| compound | symmetry | case | theory | remark | result |
|---|---|---|---|---|---|
| SnPd2SrAs | P4/nmm, tetragonal | neutral point defect V_Sn, calculated in a cell of 30 atoms | r2SCAN | - | mean density of states in a window of roughly ±0.4 eV centred on EF 0.418 states/eV per atom |
| In4Ir5Fe | P4/mmm, tetragonal | (101) facet, thickness t = 11.9 Å | HSE06 | - | calculated band gap Eg 0.00 eV |
| Pd2PtMg3 | P4/mmm, tetragonal | (101) facet, thickness t = 11.5 Å | r2SCAN | - | surface energy γ 1.56 J/m2 |
| In2Cd2O5 | R3m, rhombohedral | (11-20) facet, thickness t = 3.5 Å | HSE06 | - | EA 4.34 eV |
| Rb2GeClBr3 | Immm, orthorhombic | neutral point defect V_Br (6-fold site), calculated in a cell of 35 atoms | PBEsol | - | net magnetic moment of the simulation cell (spin only) 1 Bohr magnetons; highest spin magnetic moment among all atomic sites 0.074 Bohr magnetons |
| SnPdRhHf | F-43m, cubic | (110) facet, thickness t = 9.2 Å | LDA | - | work function Φ 4.17 eV |
| Hf4MgSe8 | R-3m, rhombohedral | point defect Zr_Hf (site 1 of 2), 1 in every 8 substituted | MACE-MPA-0 (machine-learned potential) | - | substitution energy E_sub -0.17 eV |
| GaLiSi2O6 clinopyroxene | C2/c, monoclinic | point defect Sb_Si, 1 in every 8 substituted | r2SCAN+D3(BJ) | - | net magnetic moment of the simulation cell (spin only) 1 Bohr magnetons; highest spin magnetic moment among all atomic sites 0.238 Bohr magnetons |
| SnSc8Sb5 | I-4, tetragonal | neutral point defect Ar_i, calculated in a cell of 28 atoms | r2SCAN | - | largest host-atom relaxation distance 0.269 Å |
| RuRh3Al4 | Pmmm | neutral Al vacancy (next to 6 Al, 6 Rh and 2 Ru), 32-atom cell, from the pure elements | r2SCAN+D3(BJ) | - | E_form 4.24 eV |
| Ni2CoTi3 | Immm, orthorhombic | - | r2SCAN | - | cell volume per atom 13.5 Å3/atom |
| NiCo2La6 | P-31m, trigonal | (10-10) facet, thickness t = 11.9 Å | AM05 | doubtful: it includes the strain energy of another functional's geometry | surface energy γ 1.14 J/m2 |